DFT results

Formula, System, Method, Remark, Result
amorphous SiO2 with 4.1 OH per nm², "CF3C2H4SH adsorbed, 1.45 nm² cell", transition-state theory on r2SCAN+rVV10, not checked against measurements; one patch of a glass that a learned potential made; the slab has a lower form, Arrhenius activation energy of molecular desorption (250 °C) 0.71 eV; log10 of the prefactor of molecular desorption in s⁻¹ (250 °C) 17.4; log10 of the rate constant of molecular desorption in s⁻¹ (150 °C) 8.9; log10 of the rate constant of molecular desorption in s⁻¹ (250 °C) 10.6; log10 of the rate constant of molecular desorption in s⁻¹ (350 °C) 11.6; log10 of the rate constant of molecular desorption in s⁻¹ (450 °C) 12.4
a-Al2O3 slab with 7.2 surface OH per nm², "tricarbonyl(cycloheptatriene)molybdenum adsorbed, 1.11 nm² periodic slab model", transition-state theory on ωB97M-V//r2SCAN+rVV10, not checked against measurements; one patch of a glass that a learned potential made; the slab has a lower form, Arrhenius activation energy of molecular desorption (250 °C) 1.06 eV; log10 of the rate constant of molecular desorption in s⁻¹ (150 °C) 6.3; log10 of the rate constant of molecular desorption in s⁻¹ (250 °C) 8.7; log10 of the rate constant of molecular desorption in s⁻¹ (350 °C) 10.3; log10 of the rate constant of molecular desorption in s⁻¹ (450 °C) 11.5
"NH2/NH-terminated amorphous Si3N4 (4.3 NH2/nm², 4.3 NH/nm²)", "tetrakis(dimethylamido)hafnium adsorbed on a full inhibitor layer of CF3COOH (bound by CF3COOH + NH2* → C2O2F3* + NH3; 3.4 per nm²), less one molecule per cell,, 1.16 nm² periodic slab model", transition-state theory on ωB97M-V//r2SCAN+rVV10, not checked against measurements; one patch of a glass that a learned potential made; the slab has a lower form; with estimated vibrations, Arrhenius activation energy of molecular desorption (250 °C) 0.74 eV; log10 of the rate constant of molecular desorption in s⁻¹ (150 °C) 10.2; log10 of the rate constant of molecular desorption in s⁻¹ (250 °C) 11.9; log10 of the rate constant of molecular desorption in s⁻¹ (350 °C) 13.1
bare tungsten(110), "MoCl5 adsorbed on a full inhibitor layer of hexanethiol (bound by HexSH → C6H13S* + ½ H2; 6.1 per nm²), less one molecule per cell,, 1.48 nm² periodic slab model", transition-state theory on optB88-vdW//r2SCAN+rVV10, "not checked against measurements; each molecule is taken to wait as the bound ion; it binds more strongly between the inhibitors; the adsorbed precursor is ionized, so this holds only at about one per cell; the reference layer relaxed to a lower form; with estimated vibrations", Arrhenius activation energy of molecular desorption (400 °C) 1.66 eV; log10 of the rate constant of molecular desorption in s⁻¹ (250 °C) 0.9; log10 of the rate constant of molecular desorption in s⁻¹ (400 °C) 4.4; log10 of the rate constant of molecular desorption in s⁻¹ (550 °C) 6.7
bare ruthenium(0001), "(2,4-dimethylpentadienyl)(ethylcyclopentadienyl)ruthenium adsorbed on a full inhibitor layer of (dimethylamino)trimethylsilane (bound by SiMe3(NMe2) → SiC5H14N* + ½ H2; 1.9 per nm²), less one molecule per cell,, 1.57 nm² periodic slab model", transition-state theory on rev-vdW-DF2//r2SCAN+rVV10, not checked against measurements; with estimated vibrations, Arrhenius activation energy of molecular desorption (250 °C) 0.98 eV; log10 of the rate constant of molecular desorption in s⁻¹ (150 °C) 7.2; log10 of the rate constant of molecular desorption in s⁻¹ (250 °C) 9.4; log10 of the rate constant of molecular desorption in s⁻¹ (350 °C) 10.9
amorphous HfO2 with 6.7 OH per nm², "(cyclopentadienyl)tris(dimethylamido)hafnium adsorbed on a full inhibitor layer of pyrrole (bound by pyrrole + OH* → C4H4N* + H2O; 3.3 per nm²), 1.19 nm² cell", transition-state theory on ωB97M-V//r2SCAN+rVV10, not checked against measurements; one patch of a glass that a learned potential made; with estimated vibrations, Arrhenius activation energy of molecular desorption (250 °C) 1.07 eV; log10 of the rate constant of molecular desorption in s⁻¹ (150 °C) 6.4; log10 of the rate constant of molecular desorption in s⁻¹ (250 °C) 8.8; log10 of the rate constant of molecular desorption in s⁻¹ (350 °C) 10.5
"O-precovered Mo(110) (θ = 0.5 ML, threefold hollows, 2×1 structure)", "tetrakis(dimethylamido)hafnium adsorbed, 1.12 nm² periodic slab model", transition-state theory on rev-vdW-DF2//r2SCAN+rVV10, not checked against measurements; the adsorbed molecule has a nearly broken bond, Arrhenius activation energy of molecular desorption (250 °C) 2.62 eV; log10 of the rate constant of molecular desorption in s⁻¹ (150 °C) -7.3; log10 of the rate constant of molecular desorption in s⁻¹ (250 °C) -1.4; log10 of the rate constant of molecular desorption in s⁻¹ (350 °C) 2.7; log10 of the rate constant of molecular desorption in s⁻¹ (450 °C) 5.6
bare TiN(100) surface, "tricarbonyl(trimethylenemethane)ruthenium adsorbed on a full inhibitor layer of 3-hexyne (bound by hexyne → C6H9* + ½ H2; 2.8 per nm²), less one molecule per cell,, 1.78 nm² periodic slab model", transition-state theory on rev-vdW-DF2//r2SCAN+rVV10, not checked against measurements; its electronic state is in doubt; with estimated vibrations, Arrhenius activation energy of molecular desorption (250 °C) 0.69 eV; log10 of the rate constant of molecular desorption in s⁻¹ (150 °C) 11.4; log10 of the rate constant of molecular desorption in s⁻¹ (250 °C) 13.0
bare copper(111), "MoO2Cl2 adsorbed on a full inhibitor layer of acetylacetone (enol) (bound by Hacac → C5H7O2* + ½ H2; 2.7 per nm²), less one molecule per cell,, 1.48 nm² periodic slab model", transition-state theory on rev-vdW-DF2//r2SCAN+rVV10, not checked against measurements; with estimated vibrations, Arrhenius activation energy of molecular desorption (400 °C) 1.28 eV; log10 of the rate constant of molecular desorption in s⁻¹ (250 °C) 5.1; log10 of the rate constant of molecular desorption in s⁻¹ (400 °C) 7.8; log10 of the rate constant of molecular desorption in s⁻¹ (550 °C) 9.6
(3 NH2 + 1 NH3) per 4 top Al atoms on AlN(0001), "tetrakis(tert-butoxo)hafnium adsorbed, 1.00 nm² periodic slab model", transition-state theory on rev-vdW-DF2//r2SCAN+rVV10, not checked against measurements; crowded by its periodic images; the polar slab has an unscreened field, Arrhenius activation energy of molecular desorption (250 °C) 0.90 eV; log10 of the rate constant of molecular desorption in s⁻¹ (150 °C) 8.6; log10 of the rate constant of molecular desorption in s⁻¹ (250 °C) 10.7; log10 of the rate constant of molecular desorption in s⁻¹ (350 °C) 12.0; log10 of the rate constant of molecular desorption in s⁻¹ (450 °C) 13.0